β-gallium sesquioxide in C2/m, complex formed by a beryllium-on-gallium substitution and a gallium self-interstitial / PBE0 (remark: Be_Ga–Ga_i(+2) has rearranged away from the named sites) / complex binding energy ((Be_Ga–Ga_i) (q = +2) from Be_Ga (q = -1) + Ga_i (q = +3), positive if bound) 3.07 eV
α-anhydrous magnesium sulfate (110), top layer O, then S and 2 O / DFT (r2SCAN) / height of occupied surface states above the valence-band maximum (VBM) 1.66 eV / unoccupied surface-state depth (Ec − Ess) 0.20 eV / mean tensile surface stress (τ11 + τ22)/2 0.2 N/m
2H-molybdenum(IV) selenide, neutral selenium vacancy, selenium-rich environment / r2SCAN+rVV10 / formation enthalpy 3.04 eV
BaBi2O6 (10-11) in P-31m, top layer O, then O and Bi, from the bulk band edges / hybrid DFT (HSE06) / VBM depth below vacuum 8.23 eV
hexagonal boron nitride, arsenic in an interstitial position, growth conditions most conducive to defect formation / r2SCAN+rVV10 with HSE06 band edges / formation energy ΔEf with the Fermi level at the center of the bandgap 5.78 eV
B2 YMg in Pm-3m, neutral Mg vacancy, Mg-rich / DFT (r2SCAN) / unrelaxed formation energy E_f 1.67 eV
Hf2Ti2C3 (100) in C2/m, top layer Hf, then Ti / DFT (r2SCAN) / vacuum work function 4.66 eV
Cu2Al2Te3Se in C2, fluorine-on-tellurium substitution, 2a position (0, 0.74, 0), optimal growth conditions for forming this defect / r2SCAN+rVV10 with HSE06 band edges / formation energy in the +1 charge state with the Fermi level at the valence band maximum 1.67 eV / formation energy in the 0 charge state with the Fermi level at the valence band maximum 3.10 eV / formation energy in the -1 charge state with the Fermi level at the valence band maximum 3.99 eV